With GLLB-SC, we obtain for P4S5 in P21/m (+1.5% uniaxial strain along [001]) a theoretical E$_g$ of 3.8 eV.

Calculations on IrCu$_7$ in P4/mmm, no. 123 (+1.5% [110] uniaxial strain, lateral dimensions fixed) with DFT-PBEsol yield a theoretical E$_g$ of 0.0 eV.

Calculations on CdZn$_2$O$_3$ in P3m1, no. 156 with LAK yield a theoretical E$_g$ of 0.3 eV.

Calculations on Ta2NbRu3 in P4/mmm (+2.25% shear strain between [100] and [001]) with DFT-PBEsol yield a theoretical E$_g$ of 0.0 eV.

Calculations on a sheet of TiPtSTe3 (+0.75% biaxial strain in its plane) with DFT-PBE yield a theoretical E$_g$ of 0.0 eV.

Calculations on Zr$_2$HfCN$_2$ in P3m1, no. 156 with DFT-PBE yield a theoretical E$_g$ of 0.0 eV.

Calculations on ordered Cd$_{0.25}$Hg$_{0.5}$Zn$_{0.25}$Te in Pmm2, no. 25 with DFT (r2SCAN) (remark: doubtful) yield a theoretical E$_g$ of 0.4 eV.

Calculations on Pt$_2$PdNiGe$_4$ in Pm, no. 6 (-4.5% uniaxial deformation along [001]) with DFT-PBE yield a theoretical E$_g$ of 0.0 eV.

Calculations on cubic SrMoO3 in Pm-3m (at 2 GPa) with DFT-PBEsol yield a theoretical E$_g$ of 0.0 eV.

With HSE06@PBE, we obtain for Mg3SSeTe in P3m1 a theoretical E$_g$ of 2.3 eV.

With DFT-PBEsol, we obtain for Ni$_2$Ag$_3$ in P$\bar{3}$m1, no. 164 a theoretical E$_g$ of 0.0 eV.

With GW (G0W0 from PBE), we obtain for aluminum nitride (AlN) (-0.75% uniaxial deformation along [11$\bar{2}$0]) a theoretical E$_g$ of 5.8 eV. In the lab, unstrained AlN (P63mc) shows a band gap of 6.28 eV.